compound  space group  theory  result  expt.
C<sub>13</sub>H<sub>14</sub>O<sub>3</sub>S  P-1  r2SCAN+rVV10 shifted to the HSE06 gap  index of refraction at 589 nm along a principal axis tilted 5° from a 1.61; refractive index n at 24° from [010] (λ = 589 nm) 1.85; refractive index at 589 nm at 10° to the c axis 1.93  -
TlBiCdCl<sub>6</sub>  P-31c  r2SCAN+rVV10 shifted to the HSE06 gap  ordinary-ray index of refraction at a wavelength of 589 nm 2.02; n<sub>c</sub>(589 nm) 2.00  -
AgInF<sub>4</sub>  P2<sub>1</sub>/c  r2SCAN shifted to the HSE06 gap  refractive index at 589 nm at 28° to the c axis 1.59; real part of the refractive index for E ∥ b at 589 nm 1.60; index of refraction at 589 nm along a principal axis tilted 36° from a 1.62  -
CsAu(NH3)  C2/c  r2SCAN shifted to the HSE06 gap  index of refraction at 589 nm almost perpendicular to the ab-plane 2.69; index of refraction at 589 nm along a principal axis tilted 5° from a 3.07; real part of the refractive index for E ∥ b at 589 nm 2.98  -
roquesite (copper indium sulfide)  -  r2SCAN shifted to the HSE06 gap  ordinary-ray index of refraction at a wavelength of 589 nm 2.88; n<sub>c</sub>(589 nm) 2.81  refractive index = 2.5366 (at 10000 nm, in the basal plane), refractive index = 2.6087 (at 1600 nm, along c, 298 K)
MgIrTlH6  P312  r2SCAN shifted to the HSE06 gap + spin-orbit coupling  ordinary-ray index of refraction at a wavelength of 589 nm 2.29; n<sub>c</sub>(589 nm) 2.49  -
Ca<sub>3</sub>SiO<sub>4</sub>Br<sub>2</sub>  P-1  r2SCAN shifted to the HSE06 gap  refractive index at 589 nm at 14° to the c axis 1.79; real part of the refractive index for E ∥ b at 589 nm 1.80; n(589 nm) for E ⊥ bc 1.82  -
Gd(SeO<sub>3</sub>)Cl  Pnma  r2SCAN shifted to the HSE06 gap  refractive index at 589 nm for light polarized along a 1.75; real part of the refractive index for E ∥ b at 589 nm 1.79; n<sub>c</sub>(589 nm) 1.85  -
SrCaZnF<sub>6</sub>  P-31c  r2SCAN shifted to the HSE06 gap  ordinary-ray index of refraction at a wavelength of 589 nm 1.44; n<sub>c</sub>(589 nm) 1.42  -
Rb<sub>2</sub>U<sub>3</sub>HfO<sub>12</sub>  R-3m  r2SCAN shifted to the HSE06 gap + spin-orbit coupling  ordinary-ray index of refraction at a wavelength of 589 nm 2.00; n<sub>c</sub>(589 nm) 1.98  -
MgH4S2I2  Cmm2  r2SCAN+rVV10 shifted to the HSE06 gap  refractive index at 589 nm for light polarized along a 1.93; real part of the refractive index for E ∥ b at 589 nm 2.03; n<sub>c</sub>(589 nm) 1.99  -
C<sub>8</sub>H<sub>16</sub>F<sub>4</sub>O<sub>2</sub>Te  P-1  r2SCAN+rVV10 shifted to the HSE06 gap  refractive index n at 47° from [010] (λ = 589 nm) 1.58; index of refraction at 589 nm along a principal axis tilted 32° from a 1.61; refractive index at 589 nm at 39° to the c axis 1.64  -